Simulation summary

α-phase In₂Se₃ monolayer, at -4% biaxial strain, in a form with sixfold metals and the middle anion moved along a lattice vector, on the polar form's lattice by r2SCAN (remark: not checked against measurements) => relative energy with respect to the polar structure -46.45 meV per 5-atom cell